Computed values

* tetragonal LaCu<sub>2</sub>In<sub>2</sub> [I4/mmm]: r2SCAN average QTAIM atomic volume of La 23.5 Å^3, average QTAIM atomic volume of Cu 18.7 Å^3, average QTAIM atomic volume of In 22.9 Å^3
* orthorhombic YZn<sub>4</sub>Ga<sub>2</sub> [Cmmm]: r2SCAN average QTAIM atomic volume of Y 16.6 Å^3, average QTAIM atomic volume of Zn 15.5 Å^3, average QTAIM atomic volume of Ga 19.8 Å^3
* tetragonal La<sub>6</sub>Ag<sub>3</sub>N<sub>2</sub> [I4/mmm]: r2SCAN average QTAIM atomic volume of La 26.1 Å^3, average QTAIM atomic volume of Ag 38.7 Å^3, average QTAIM atomic volume of N 16.5 Å^3
* triclinic CrPd<sub>6</sub>Pt<sub>2</sub> [P-1]: r2SCAN average QTAIM atomic volume of Cr 10.2 Å^3, average QTAIM atomic volume of Pd 14.9 Å^3, average QTAIM atomic volume of Pt 17.0 Å^3
* trigonal Na<sub>3</sub>Cr<sub>2</sub>H<sub>9</sub> [P-3m1]: r2SCAN average QTAIM atomic volume of Na 9.3 Å^3, average QTAIM atomic volume of Cr 11.3 Å^3, average QTAIM atomic volume of H 10.7 Å^3
* orthorhombic TbRe<sub>2</sub>SiC [Cmcm]: r2SCAN average QTAIM atomic volume of Tb 15.6 Å^3, average QTAIM atomic volume of Re 17.6 Å^3, average QTAIM atomic volume of Si 13.6 Å^3, average QTAIM atomic volume of C 13.1 Å^3
* CdAmTiSbO7 [Imma]: r2SCAN average QTAIM atomic volume of Cd 14.4 Å^3, average QTAIM atomic volume of Am 17.2 Å^3, average QTAIM atomic volume of Ti 6.8 Å^3, average QTAIM atomic volume of Sb 8.8 Å^3, average QTAIM atomic volume of O 12.7 Å^3
* Na4CeNp3S8 [R-3m]: r2SCAN average QTAIM atomic volume of Na 9.6 Å^3, average QTAIM atomic volume of Ce 20.2 Å^3, average QTAIM atomic volume of Np 21.1 Å^3, average QTAIM atomic volume of S 33.3 Å^3
* monoclinic LiYb<sub>2</sub>Cl<sub>5</sub> [C2/c]: r2SCAN average QTAIM atomic volume of Li 3.6 Å^3, average QTAIM atomic volume of Yb 16.2 Å^3, average QTAIM atomic volume of Cl 27.6 Å^3
* Rb2MnF6 [Fm-3m]: r2SCAN+U average QTAIM atomic volume of Rb 24.9 Å^3, average QTAIM atomic volume of Mn 6.1 Å^3, average QTAIM atomic volume of F 15.4 Å^3
* PrCuCd [P-62m]: r2SCAN average QTAIM atomic volume of Pr 22.5 Å^3, average QTAIM atomic volume of Cu 20.8 Å^3, average QTAIM atomic volume of Cd 24.5 Å^3
* monoclinic AgHgGe<sub>2</sub>O<sub>6</sub> [C2/c]: r2SCAN average QTAIM atomic volume of Ag 15.3 Å^3, average QTAIM atomic volume of Hg 19.9 Å^3, average QTAIM atomic volume of Ge 8.1 Å^3, average QTAIM atomic volume of O 14.6 Å^3
* TlMgMnCl6 [P-3]: r2SCAN+U+rVV10 average QTAIM atomic volume of Tl 25.8 Å^3, average QTAIM atomic volume of Mg 5.5 Å^3, average QTAIM atomic volume of Mn 11.2 Å^3, average QTAIM atomic volume of Cl 30.2 Å^3
* YVS3 [Pnma]: r2SCAN average QTAIM atomic volume of Y 14.1 Å^3, average QTAIM atomic volume of V 9.7 Å^3, average QTAIM atomic volume of S 24.2 Å^3
* triclinic PdIrSe<sub>6</sub> [P-1]: r2SCAN+rVV10 average QTAIM atomic volume of Pd 20.5 Å^3, average QTAIM atomic volume of Ir 17.0 Å^3, average QTAIM atomic volume of Se 24.6 Å^3
* orthorhombic Sc<sub>11</sub>Pt<sub>4</sub>Al<sub>9</sub> [Cmmm]: r2SCAN average QTAIM atomic volume of Sc 11.8 Å^3, average QTAIM atomic volume of Pt 28.8 Å^3, average QTAIM atomic volume of Al 23.4 Å^3
* Zr2Se3 [P-31c]: r2SCAN average QTAIM atomic volume of Zr 14.4 Å^3, average QTAIM atomic volume of Se 30.0 Å^3
* tetragonal DyMn<sub>2</sub>Si<sub>2</sub> [I4/mmm]: r2SCAN average QTAIM atomic volume of Dy 15.7 Å^3, average QTAIM atomic volume of Mn 13.1 Å^3, average QTAIM atomic volume of Si 18.4 Å^3
* tetragonal V<sub>5</sub>W<sub>2</sub>Ir [I4/mmm]: r2SCAN average QTAIM atomic volume of V 10.5 Å^3, average QTAIM atomic volume of W 18.6 Å^3, average QTAIM atomic volume of Ir 21.4 Å^3
* CaLa3Pt3 [R-3]: r2SCAN average QTAIM atomic volume of Ca 14.4 Å^3, average QTAIM atomic volume of La 25.6 Å^3, average QTAIM atomic volume of Pt 36.3 Å^3
* monoclinic K<sub>3</sub>CrPu<sub>2</sub>Se<sub>6</sub> [C2/m]: r2SCAN+rVV10 average QTAIM atomic volume of K 21.4 Å^3, average QTAIM atomic volume of Cr 11.8 Å^3, average QTAIM atomic volume of Pu 21.6 Å^3, average QTAIM atomic volume of Se 35.8 Å^3
* Fe2O(CO3)2 [P321]: r2SCAN+U average QTAIM atomic volume of Fe 10.0 Å^3, average QTAIM atomic volume of C 3.3 Å^3, average QTAIM atomic volume of O 17.3 Å^3
* C15H11BrO [P-1]: r2SCAN+rVV10 average QTAIM atomic volume of C 10.7 Å^3, average QTAIM atomic volume of H 6.2 Å^3, average QTAIM atomic volume of O 17.9 Å^3, average QTAIM atomic volume of Br 35.4 Å^3
* CaLa4Sb5 [Immm]: r2SCAN+rVV10 average QTAIM atomic volume of Ca 15.5 Å^3, average QTAIM atomic volume of La 24.4 Å^3, average QTAIM atomic volume of Sb 46.2 Å^3